CsNbCl6 (space group R-3), temperature: 300, bands: hse06, carriers: holes, doping: 19 by r²SCAN's bands fitted to HSE06's (with spin-orbit coupling) → band-gap energy of the bands employed, from HSE06 with spin-orbit coupling (SOC) 3.35 eV
delafossite CuScO2 (space group R-3m), temperature: 300, bands: hse06, carriers: holes, doping: 19 by r²SCAN's bands fitted to HSE06's (with spin-orbit coupling) → band-gap energy of the bands employed, from HSE06 with spin-orbit coupling (SOC) 3.62 eV
Ge2TeSe (space group P63mc), temperature: 600, bands: hse06, carriers: holes, doping: 19 by r²SCAN's bands fitted to HSE06's (with spin-orbit coupling) → band-gap energy of the bands employed, from HSE06 with spin-orbit coupling (SOC) 0.36 eV
tetragonal Cd3ZnTe4 (space group I-42m, no. 121), temperature: 300, bands: hse06, carriers: electrons, doping: 19 by r²SCAN's bands fitted to HSE06's (with spin-orbit coupling) → band-gap energy of the bands employed, from HSE06 with spin-orbit coupling (SOC) 1.43 eV
orthorhombic CuBe2BS4 (space group Pmn21, no. 31) by r²SCAN's bands fitted to HSE06's (with spin-orbit coupling) → band-gap energy of the bands employed, from HSE06 with spin-orbit coupling (SOC) 3.69 eV
orthorhombic PtGeTe (space group Pca21, no. 29), temperature: 600, bands: hse06, carriers: holes, doping: 19 by r²SCAN's bands fitted to HSE06's (with spin-orbit coupling) → band-gap energy of the bands employed, from HSE06 with spin-orbit coupling (SOC) 0.32 eV
tetragonal tin diselenide (space group P42/nmc, no. 137), temperature: 300, bands: hse06, carriers: electrons, doping: 19 by r²SCAN's bands fitted to HSE06's (with spin-orbit coupling) → band-gap energy of the bands employed, from HSE06 with spin-orbit coupling (SOC) 1.04 eV
trigonal LiRhSeS (space group P-3m1, no. 164), temperature: 300, bands: hse06, carriers: holes, doping: 19 by r²SCAN's bands fitted to HSE06's (with spin-orbit coupling) → band-gap energy of the bands employed, from HSE06 with spin-orbit coupling (SOC) 1.56 eV
Li4MgSeS2 (space group R-3m), temperature: 300, bands: hse06, carriers: holes, doping: 19 by r²SCAN's bands fitted to HSE06's (with spin-orbit coupling) → band-gap energy of the bands employed, from HSE06 with spin-orbit coupling (SOC) 4.06 eV
LaInH6 (space group R-3), temperature: 300, bands: hse06, carriers: holes, doping: 19 by r²SCAN's bands fitted to HSE06's (with spin-orbit coupling) → band-gap energy of the bands employed, from HSE06 with spin-orbit coupling (SOC) 2.57 eV
Cs2LiBiBr6 (space group Fm-3m), temperature: 300, bands: hse06, carriers: holes, doping: 19 by r²SCAN's bands fitted to HSE06's (with spin-orbit coupling) → band-gap energy of the bands employed, from HSE06 with spin-orbit coupling (SOC) 2.74 eV
rhombohedral LiBiS2 (space group R-3m, no. 166), temperature: 300, bands: hse06, carriers: holes, doping: 19 by r²SCAN's bands fitted to HSE06's (with spin-orbit coupling) → band-gap energy of the bands employed, from HSE06 with spin-orbit coupling (SOC) 1.29 eV
olivine-type beryllium aluminate, temperature: 300, bands: hse06, carriers: holes, doping: 19 by r²SCAN's bands fitted to HSE06's (with spin-orbit coupling) → band-gap energy of the bands employed, from HSE06 with spin-orbit coupling (SOC) 8.33 eV
cubic Be4WO7 (space group F-43m, no. 216) by r²SCAN's bands fitted to HSE06's (with spin-orbit coupling) → band-gap energy of the bands employed, from HSE06 with spin-orbit coupling (SOC) 4.01 eV
orthorhombic Ge2AsP3 (space group Pnma, no. 62), temperature: 300, bands: hse06, carriers: holes, doping: 19 by r²SCAN's bands fitted to HSE06's (with spin-orbit coupling) → band-gap energy of the bands employed, from HSE06 with spin-orbit coupling (SOC) 1.96 eV
orthorhombic RbKPtTe2 (space group Imm2, no. 44), temperature: 300, bands: hse06, carriers: holes, doping: 19 by r²SCAN's bands fitted to HSE06's (with spin-orbit coupling) → band-gap energy of the bands employed, from HSE06 with spin-orbit coupling (SOC) 1.47 eV
LuCuCd2Se4 (space group R3m) by r²SCAN's bands fitted to HSE06's (with spin-orbit coupling) → band-gap energy of the bands employed, from HSE06 with spin-orbit coupling (SOC) 1.50 eV
rhombohedral BiAlBr6 (space group R3, no. 146), temperature: 300, bands: hse06, carriers: holes, doping: 19 by r²SCAN's bands fitted to HSE06's (with spin-orbit coupling) → band-gap energy of the bands employed, from HSE06 with spin-orbit coupling (SOC) 2.98 eV
tetragonal AgI (space group P4/nmm) by r²SCAN's bands fitted to HSE06's (with spin-orbit coupling) → band-gap energy of the bands employed, from HSE06 with spin-orbit coupling (SOC) 1.94 eV
trigonal LiCoS2 (space group P-3m1, no. 164), temperature: 300, bands: hse06, carriers: holes, doping: 19 by r²SCAN's bands fitted to HSE06's (with spin-orbit coupling) → band-gap energy of the bands employed, from HSE06 with spin-orbit coupling (SOC) 1.78 eV
CsBi2Br7 (space group P-1) by r²SCAN's bands fitted to HSE06's (with spin-orbit coupling) → band-gap energy of the bands employed, from HSE06 with spin-orbit coupling (SOC) 2.82 eV
rhombohedral LiCu3O2 (space group R-3m, no. 166), temperature: 300, bands: hse06, carriers: holes, doping: 19 by r²SCAN's bands fitted to HSE06's (with spin-orbit coupling) → band-gap energy of the bands employed, from HSE06 with spin-orbit coupling (SOC) 2.54 eV
monoclinic Ga2Al4O9 (space group C2/c, no. 15), temperature: 300, bands: hse06, carriers: holes, doping: 19 by r²SCAN's bands fitted to HSE06's (with spin-orbit coupling) → band-gap energy of the bands employed, from HSE06 with spin-orbit coupling (SOC) 6.40 eV
orthorhombic ZnBe4S5 (space group Cmc21, no. 36), temperature: 300, bands: hse06, carriers: holes, doping: 19 by r²SCAN's bands fitted to HSE06's (with spin-orbit coupling) → band-gap energy of the bands employed, from HSE06 with spin-orbit coupling (SOC) 4.72 eV
defect chalcopyrite zinc gallium telluride (space group I-4, no. 82), temperature: 300, bands: hse06, carriers: electrons, doping: 19 by r²SCAN's bands fitted to HSE06's (with spin-orbit coupling) → band-gap energy of the bands employed, from HSE06 with spin-orbit coupling (SOC) 1.52 eV
tetragonal Zn5TeSe4 (space group I-4m2, no. 119), temperature: 300, bands: hse06, carriers: holes, doping: 19 by r²SCAN's bands fitted to HSE06's (with spin-orbit coupling) → band-gap energy of the bands employed, from HSE06 with spin-orbit coupling (SOC) 1.84 eV
rhombohedral NaAlS2 (space group R-3m, no. 166), temperature: 300, bands: hse06, carriers: holes, doping: 19 by r²SCAN's bands fitted to HSE06's (with spin-orbit coupling) → band-gap energy of the bands employed, from HSE06 with spin-orbit coupling (SOC) 3.55 eV
Bi2S3 (space group R-3m), temperature: 300, bands: hse06, carriers: electrons, doping: 19 by r²SCAN's bands fitted to HSE06's (with spin-orbit coupling) → band-gap energy of the bands employed, from HSE06 with spin-orbit coupling (SOC) 0.67 eV
monoclinic KSbS2 (space group C2/c, no. 15), temperature: 300, bands: hse06, carriers: holes, doping: 19 by r²SCAN's bands fitted to HSE06's (with spin-orbit coupling) → band-gap energy of the bands employed, from HSE06 with spin-orbit coupling (SOC) 2.22 eV
trigonal LuAgTe2 (space group P3m1, no. 156), temperature: 300, bands: hse06, carriers: electrons, doping: 19 by r²SCAN's bands fitted to HSE06's (with spin-orbit coupling) → band-gap energy of the bands employed, from HSE06 with spin-orbit coupling (SOC) 1.46 eV
monoclinic ZnBe2S3 (space group Cc, no. 9) by r²SCAN's bands fitted to HSE06's (with spin-orbit coupling) → band-gap energy of the bands employed, from HSE06 with spin-orbit coupling (SOC) 4.08 eV
hexagonal molybdenum sulfide selenide (space group P63mc, no. 186), temperature: 300, bands: hse06, carriers: holes, doping: 19 by r²SCAN's bands fitted to HSE06's (with spin-orbit coupling) → band-gap energy of the bands employed, from HSE06 with spin-orbit coupling (SOC) 1.16 eV